Calculated properties

ωB97X-D3(BJ) predicts that the gas-phase ligand exchange TiBr4 + GeH4 → TiHBr3 + GeH3Br has a length of the new titanium–hydrogen bond in the first reaction product of 1.65 Å, a Mayer bond index for the Ti-H bond formed in the first product of 0.97, a q_Hirshfeld(Ti) in product 1 of 0.34 e, a Ge-Br bond length in the second product (bond formed by the reaction) of 2.30 Å, a Ge–Br Mayer bond order in the second product (new bond) of 1.01 and a Hirshfeld partial charge q(Ge) in the second product of 0.30 e.